Simulation summary

crystal, space group, theory, remark, enthalpy of formation [eV per atom]
BeZnSe₂, Pna2₁, LDA, doubtful: it includes the strain energy of another functional's geometry, -0.72
LuNiAs, P6₃/mmc, r2SCAN, -, -1.09